crystal; case; method; remark; result
free-standing (001) slab of polar orthorhombic (Pca21) HfO2 with 8 cation layers; P ∥ c, F⁻(ads) on the P+ face and substitutional F_O on the P− face, 1 of each per 26 Å² cell; r2SCAN on r2SCAN+rVV10 geometries; "not checked against measurements; rough, as the bare film leaves this phase"; energy change from the bare film (per pair of charges put on the faces, taking up HF and giving off H2O, negative if favorable) -1.147 eV
free-standing (011) slab of polar orthorhombic (Pca21) Hf0.5Zr0.5O2 with 8 cation layers; c-axis polarization, Hf and Zr occupying alternate planes, 1×2 lateral cell, adsorbed OH⁻ on the positive face and H⁺ on the negative face, each at a coverage of 3 per 75 Å²; LDA on r2SCAN+rVV10 geometries; "not checked against measurements; includes the effect of the field from its faces' net charge; it may have no barrier to the lower form; rough, as the bare film leaves this phase; only metastable"; energy change from the bare film (per pair of charges put on the faces, taking up H2O, negative if favorable) -1.521 eV
a free-standing (001) film of 6 cation layers cut from polar orthorhombic (Pca21) ZrO2; polar axis c, with 1 HCl taken up on each face per 27 Å² cell, faces named by its polarization as cut; r2SCAN+rVV10; "not checked against measurements; the film left that phase as it relaxed, and what it became depends on the search; rough, as the bare film leaves this phase"; energy change from the bare film (per HCl taken up, negative if favorable) -1.852 eV